- hydrogen-passivated (2×1) reconstruction of the silicon (001) surface, outside the reaction site, reaction SiHCl* → Si* + HCl(g) (elimination from an adsorbed fragment; the group's Cl leaves with one of its own H atoms) bridging the two atoms of one dimer (Si and Si), 2.36 nm² supercell: transition-state theory on HSE06-D3(BJ)//r2SCAN+rVV10 (remark: not checked against measurements) log10 of the rate constant of crossing the barrier in s⁻¹ (400 °C) -5.2, log10 of the rate constant of crossing the barrier in s⁻¹ (600 °C) -0.8, log10 of the rate constant of crossing the barrier in s⁻¹ (800 °C) 2.0, log10 of the rate constant of crossing the barrier in s⁻¹ (1000 °C) 3.9
- α-cristobalite SiO₂(101) with 4.9 single Si-OH groups per nm², reaction O-TaCl4* + BH3 → O-TaHCl3* + BH2Cl (ligand swap with a co-reactant; following O-H* + TaCl5 → O-TaCl4* + HCl; the grafted Ta is bonded to one O and one OH of the surface), 1.63 nm² supercell: transition-state theory on ωB97M-V//r2SCAN+rVV10 (remark: not checked against measurements; the products lie above the transition state; the saddle may be that of another motion) log10 of the rate constant of crossing the barrier in s⁻¹ (from the adsorbed state, 300 °C) 6.9, log10 of the rate constant of crossing the barrier in s⁻¹ (from the adsorbed state, 400 °C) 8.2
- clean Si(001)-(2×1) with one Ge atom in the nearest equivalent top-layer site not bonded to the reaction site, reaction PH3(g) → PH2* + H* (dissociative adsorption) at the two atoms of one dimer (bare Si and bare Si), 2.36 nm² supercell: transition-state theory on rev-vdW-DF2//r2SCAN+rVV10 (remark: r2SCAN+rVV10 missed its lab check on barriers; the adsorbed state is at another site) log10 of the rate constant of crossing the barrier in s⁻¹ (from the adsorbed state, 400 °C) 7.3, log10 of the rate constant of crossing the barrier in s⁻¹ (from the adsorbed state, 600 °C) 8.5, log10 of the rate constant of crossing the barrier in s⁻¹ (from the adsorbed state, 800 °C) 9.3, log10 of the rate constant of crossing the barrier in s⁻¹ (from the adsorbed state, 1000 °C) 9.8